rev-vdW-DF2 run on pristine (-111) facet of monoclinic-phase ZrO2, ordered monolayer of the thiol C12H23F3S (R-SH → RS* + H*, R = 12,12,12-trifluorododecyl, H* on a surface anion), coverage 2.25 molecules nm⁻², 1 per surface cell (remark: not checked against measurements) finished: ΔE_rxn per molecule (vs uncoated surface + gas, negative if favourable) = -2.43 eV, ΔE_rxn per unit area (vs uncoated surface + gas, negative if exothermic) = -5.5 eV/nm²
r2SCAN+rVV10 on rev-vdW-DF2 geometries run on bare (111)-oriented silver surface, ordered monolayer of C6H6O (R-OH → RO* + ½ H2, R = phenyl), coverage 3.97 molecules nm⁻², 2 per surface cell (remark: not checked against measurements) finished: ΔE_rxn per molecule (vs uncoated surface + gas, negative if favourable) = -0.38 eV, bare-surface work function Φ0 = 4.55 eV
r2SCAN+rVV10 on rev-vdW-DF2 geometries run on bare Ir(111), ordered monolayer of the alcohol C10H5F17O (R-OH → RO* + ½ H2, R = 1H,1H,2H,2H-perfluorodecyl), 2.62 molecules per nm², 1 per cell (remark: not checked against measurements; a thicker slab probably binds a little more strongly) finished: ΔE_rxn per molecule (vs uncoated surface + gas, negative if favourable) = -0.83 eV
rev-vdW-DF2 run on bare Rh(111), ordered monolayer of the phosphonic acid C4H11O3P (R-PO(OH)2 → RPO3H* + ½ H2, R = butyl), 3.22 molecules per nm², 1 per cell (remark: not checked against measurements) finished: ΔE_rxn per molecule (vs uncoated surface + gas, negative if favourable) = -1.77 eV, ΔE_rxn per unit area (vs uncoated surface + gas, negative if exothermic) = -5.7 eV/nm², bare-surface work function Φ0 = 5.46 eV